| Formula | Symmetry | System | Theory | Remark | Mean outward shift of the defect site's first shell of neighbours [Å] | Largest shift of a host atom [Å] |
|---|---|---|---|---|---|---|
| Fe1 Ge2 Y1 | No. 166 | neutral yttrium-site vacancy (V_Y), 32-atom cell | DFT-r2SCAN | not the ground state | -0.070 | 0.160 |
| Pt3Au | Pmmm | neutral Pt vacancy (next to 4 Au and 8 Pt), 32-atom cell | DFT-r2SCAN | - | -0.054 | 0.102 |
| Al7 As7 In1 P1 | No. 8 | neutral indium-on-aluminum antisite (In_Al) (site 2 of 5), 32-atom cell | DFT-r2SCAN | - | 0.126 | 0.150 |
| In4Ga3AlSb8 | Pm | neutral Sb vacancy (site 2 of 8), 32-atom cell | DFT-r2SCAN | - | -0.126 | 0.692 |
| Al1 Ga5 N3 P3 | No. 8 | neutral phosphorus-site vacancy (V_P) (site 1 of 3), 36-atom cell | DFT-r2SCAN | - | -0.244 | 0.504 |
| Ge1 Pt1 Sn1 | No. 216 | neutral germanium-site vacancy (V_Ge), 24-atom cell | DFT-r2SCAN | - | 0.094 | 0.117 |
| Ba3 Ge2 Te6 | No. 139 | neutral tellurium-site vacancy (V_Te) (6-fold site), 33-atom cell | DFT-PBEsol | - | 0.014 | 0.343 |
| In4Ga4SSe7 | P1 | neutral Ga vacancy (site 4 of 4), 32-atom cell | r²SCAN+D3(BJ) | - | -0.535 | 1.123 |